Ge4SSe2Te [Pm], sheet, 2 layers by r2SCAN+rVV10 (remark: doubtful) -> electron affinity χ 3.54 eV
HfZr3Pd4Ge4 [Cm] by PET-OMAD-S (machine-learned potential) -> B_0 140 GPa
orthorhombic CuCo2NbTi [Pmc21] by GGA-PBEsol -> S-wave velocity of the polycrystalline material 2.858 km/s, Debye temperature from elastic constants 404.6 K
orthorhombic CrAs2 [Pnn2], point defect Cu_i×, 36-atom cell, As-rich growth conditions by optB86b-vdW (remark: doubtful: it includes the strain energy of another functional's geometry) -> defect formation enthalpy ΔH_f 1.52 eV
rhombohedral Bi2YLa [R-3m], point defect Y_La×, 28-atom simulation cell, with respect to the elemental phases by GGA-PBEsol -> defect formation enthalpy ΔH_f 0.27 eV
Sc2RhPd [P4/mmm] by r²SCAN -> unit-cell edge length a 3.225 angstrom, cell length c 6.612 angstrom
CaRu2CP [Cmcm], (100) surface, 3.8 Å film by GGA-PBEsol -> DOS near E_F (about ±0.2 eV) 0.578 states/eV per atom
InCu3O2 [Ibam] by OFR2 -> DOS near E_F (about ±0.4 eV) 0.139 states/eV per atom
rhombohedral ZrScN2 [R-3m], (10-10) facet, 9.2-Å-thick slab by LDA -> work function 4.18 eV
orthorhombic Nb2HfP [Cmcm] by GGA-PBEsol -> Debye temperature from elastic constants 409.9 K
Fr2ThAt6 [Fm-3m], Se substituting for At, 1 in 24 by PET-MAD-S 1.6 (machine-learned potential) -> substitution energy E_sub 1.11 eV
trigonal Mo2WTaC4 [P3m1], point defect P_C (next to 3 Ta and 3 W), 1 in every 16 substituted by HSE06 -> substitution energy E_sub 0.45 eV
ZnS [Cm], Re substituting for Zn (site 3 of 5), 1 in 15 by r²SCAN (remark: doubtful: a missing or small moment may come from starting with too little spin, or none) -> total spin moment m_s of the cell 1.001 Bohr magnetons, maximum atom-resolved spin moment 0.602 Bohr magnetons
CrFe5Ni6 [C2/m], (100) surface, 18.2 Å film by BEEF-vdW (remark: doubtful) -> net spin moment 1.11 Bohr magnetons per atom
orthorhombic La3PSe2 [Immm], point defect V_P×, calculated in a cell of 30 atoms by GGA-PBEsol -> DOS near E_F (about ±0.4 eV) 0.552 states/eV per atom
monoclinic Al3Ga5Sb8 [Cm] by SCAN -> formation energy per atom -0.17 eV atom⁻¹